Simulation summary

AlRu (Pm-3m), surface step with line direction [1-10] on the (110) plane, vicinal (2 2 -1), terrace width = 6.0 Å, step height = 1 layer, unreconstructed, minimum-energy edge termination (PBEsol, midpoint μ), CN_min = 7 (Al), Al excess vs bulk + terraces = 0.5 atoms/period
functional: PBEsol
step relaxation energy per period (unrelaxed minus relaxed): 84 meV
number of missing neighbors within 3.09 Å per step period, in excess of those of the terraces: 4
step-edge repeat length: 4.21 Å
step height: 2.11 Å

WSi2, surface step with line direction [1-11] on the (110) plane, C11b structure, unreconstructed, one layer high, from the vicinal (3 2 -1) surface with terraces 9.8 Å wide, second lowest-energy edge termination in PBEsol at midway chemical potentials, whose least coordinated atom is Si with 5 neighbours, with 1 more Si atom per period than the crystal and its terraces would have
functional: PBEsol
step relaxation energy per period (unrelaxed minus relaxed): 106 meV
number of missing neighbors within 3.13 Å per step period, in excess of those of the terraces: 4
step-edge repeat length: 4.52 Å
step height: 2.27 Å

Cu (Fm-3m), step along [1-10] on the (110) surface, unreconstructed, one layer high, from the vicinal (3 3 -1) surface with terraces 5.3 Å wide
functional: PBEsol
step relaxation energy per period (unrelaxed minus relaxed): -3 meV
number of missing neighbors within 3.03 Å per step period, in excess of those of the terraces: 0.0
step-edge repeat length: 2.52 Å
step height: 1.26 Å

CoSi2, type-B ledge (close-packed, with a triangular microfacet as its riser) on the (111)-oriented surface, fluorite structure, unreconstructed, full Si-Co-Si trilayer termination, stoichiometric single-layer step on vicinal (221), terrace width 10.8 Å, most stable edge in PBEsol at midpoint chemical potentials, lowest-coordinated edge atom 6-fold Co
functional: PBEsol
step relaxation energy per period (unrelaxed minus relaxed): 29 meV
number of missing neighbors within 2.76 Å per step period, in excess of those of the terraces: 1.33
step-edge repeat length: 3.76 Å
step height: 3.07 Å